First-principles data

Q: What does RPBE//rev-vdW-DF2 give for CCC on Al-terminated θ-CuAl2(001) (remark: the same calculation in rev-vdW-DF2 missed its lab check; the surface itself rearranges)?
A: The formation energy relative to CH4(g) and H2(g) is 6.14 eV.

Q: What does HSE give for interstitial H near the interface of pseudomorphic Al0.25Ga0.75N on GaN(0001) (5.3 Å into the GaN from interface 1, the Ga face, (0001), of GaN against Al0.25Ga0.75N, bonded to 1 N at charge +1, bonded to 3 Ga at charge -1, Fermi level at the VBM of GaN, against H2 molecules) (remark: one site in one model; not checked against measurements)?
A: The formation energy, charge state +1 is -0.71 eV, the formation energy, charge state 0 is 3.02 eV and the formation energy, charge state -1 is 5.04 eV.

Q: What does HISS give for self-trapped holes (a peroxide at charge +2) in amorphous In-Ga-Zn oxide (In:Ga:Zn = 1:3:6) (on atoms within a few Å of an O site at the top of the valence band, originally bonded to Zn at 1.87 Å, Zn at 1.91 Å, Zn at 1.92 Å, Fermi level at the conduction band minimum, against the perfect film) (remark: a learned potential made the glass; not checked against measurements, and a related check on crystals missed; a single hole may be bound too weakly; one site in one model)?
A: The formation energy of the defect in the +1 charge state is 2.56 eV.

Q: What does rev-vdW-DF2 give for adsorbed Ru(CH3C(CH)C(CH2)CH3)(CO)3 on the (10-15) surface of ruthenium (remark: this method missed its lab check)?
A: The energy of formation from Ru(s), CH4(g), H2O(g) and H2(g) is 6.29 eV.

Q: What does RPBE//rev-vdW-DF2 give for the Rh(CO)2 adsorbate on Rh(211) (remark: the same calculation in rev-vdW-DF2 missed its lab check)?
A: The energy of formation from Rh(s), CH4(g), H2O(g) and H2(g) is 2.50 eV.

Q: What does r2SCAN+rVV10//rev-vdW-DF2 give for cyclo-CH2CH2CHCHCH adsorbed on Ni(111) (remark: the same calculation in rev-vdW-DF2 missed its lab check)?
A: The formation energy relative to CH4(g) and H2(g) is 4.57 eV.

Task: estimate the optB88-vdW//rev-vdW-DF2 result for CH3CCHCCH2 on Co/Si-terminated CoSi(100) (remark: the same calculation in rev-vdW-DF2 missed its lab check).
Answer: formation energy relative to CH4(g) and H2(g) 4.57 eV

Q: What does RPBE//rev-vdW-DF2 give for NH* on the N-terminated ε-TaN(10-11) surface (remark: the same calculation in rev-vdW-DF2 missed its lab check)?
A: The formation energy relative to NH3(g) and H2(g) is -1.20 eV.

Q: What does HSE give for an N vacancy near the interface of Al2O3 on GaN(0001) (0.9 Å into the GaN from interface 2, the N face, (000-1), of GaN against Al2O3, at a site bonded to 1 Al + 3 Ga, Fermi level at the VBM of GaN, against N2 molecules) (remark: one site in one model; not checked against measurements)?
A: The formation energy, charge state +2 is -0.61 eV, the formation energy, charge state +1 is 0.13 eV, the formation energy, charge state 0 is 3.56 eV and the formation energy, charge state -1 is 7.42 eV.

Q: What does DD-PBE0 give for O_i defect in amorphous In-Ga-Zn oxide, cation ratio In:Ga:Zn = 5:1:6 (at a site where it rests at charge 0 as a peroxide ion, with O bonded to In at 2.20 Å, In at 2.28 Å, In at 2.55 Å, and O bonded to In at 2.23 Å, In at 2.28 Å, Zn at 2.40 Å, Fermi level at the conduction band minimum, against ½O2) (remark: a learned potential made the glass; not checked against measurements, and a related check on crystals missed; a single hole may be bound too weakly; one site in one model)?
A: The formation energy of the defect in the -1 charge state is 0.49 eV.

Task: estimate the rev-vdW-DF2 result for SiH2I adsorbed on Ni/Si-terminated NiSi(010) (axes b < a < c) (remark: this method missed its lab check).
Answer: formation energy referenced to gas-phase SiH4, HI and H2 -1.85 eV

Task: estimate the r²SCAN result for O_i defect in amorphous In-Ga-Zn oxide, cation ratio In:Ga:Zn = 1:3:2 (at a site where it rests at charge 0 as a peroxide ion, with O bonded to Zn at 1.98 Å, Zn at 2.07 Å, and O bonded to Ga at 1.85 Å, Ga at 2.13 Å, Fermi level at the conduction band minimum, against ½O2) (remark: a learned potential made the glass; not checked against measurements, and a related check on crystals missed; one site in one model).
Answer: formation energy of the defect in the 0 charge state 0.84 eV